Simulation summary

According to B3LYP, cinnabar-type cadmium(II) telluride has a calculated band-gap energy of 0.99 eV. As measured, CdTe (phase not stated) has a band gap of 1.5 eV (bulk crystal).